Computed values

Within r2SCAN meta-GGA, a Mo₃Ta/a-HfO₂ stack (remark: a learned potential made the glass) is found to have a work function of the parted electrode of 4.10 eV and a unrelaxed work of separation of 2.92 J/m².
tetragonal TaNi₂ (001) on a cubic tantalum carbide (100) substrate was studied in r2SCAN+rVV10, where its work of separation equals 4.25 J/m², its shortest distance across equals 1.88 Å and its contact potential equals 1.60 eV.
Within r2SCAN+rVV10 with HSE06 band edges, Fm-3m MgS(100) on P63mc AlN(11-20) is found to have a valence offset (film less substrate) of 0.341 eV and a conduction offset (film less substrate) of -1.47 eV.
Within r2SCAN+rVV10 with HSE06 band edges, Ti(0001) on KCl(110) (rock salt structure) is found to have an electron barrier of 1.31 eV.
Pmc21 AlGaN2(110) [wurtzite (10-10)] on Fdd2 Sr3As4(010) was studied in r2SCAN+rVV10, where its work of separation equals 1.23 J/m², its shortest distance across equals 2.52 Å and its interface dipole equals 1.36 eV.
the BiClTe/titanium nitride bromide vdW heterojunction was studied in HSE06 with r2SCAN's spin-orbit shift, where its calculated lower sheet's gap equals 1.60 eV and its calculated upper sheet's gap equals 1.54 eV.
Within r2SCAN+rVV10, rhombohedral strontium cyanamide (01-12) on a cubic silicon (100) substrate, lattice match 4 is found to have a work of separation of 0.943 J/m², a shortest distance across of 1.89 Å and an interface dipole of -2.81 eV.
the copper tungsten sulfide/tungsten disulfide vdW heterojunction was studied in r2SCAN+rVV10 with HSE06 band edges (remark: this method failed a lab check: barrier for holes), where its hole barrier from the lower sheet into the upper equals 0.495 eV.
BeGeAs2 (I-42d) was studied in r2SCAN+rVV10, where its density equals 4.90 g/cm³, its energy above competing phases equals -66 meV/atom and its cohesive energy equals 3.76 eV/atom.
cubic potassium bromide (100) on a cubic silicon (100) substrate, lattice match 4 was studied in r2SCAN+rVV10 with HSE06 band edges, where its valence offset (film less substrate) equals -3.24 eV and its conduction offset (film less substrate) equals 1.16 eV.
cubic titanium nitride (100) on an orthorhombic Na₃AgO₂ (110) substrate was studied in r2SCAN+rVV10, where its shortest distance across equals 1.85 Å and its interface dipole equals 1.75 eV.
Within a dielectric-dependent hybrid + SOC, BaHf₀.₇₅Ti₀.₂₅O₃/yttrium indium oxide, (001) orientation, at the in-plane lattice constant of PbZr₀.₅Hf₀.₅O₃ is found to have a hole barrier from the first layer into the second of -0.142 eV, a calculated first layer's gap of 4.43 eV and a calculated second layer's gap of 4.59 eV.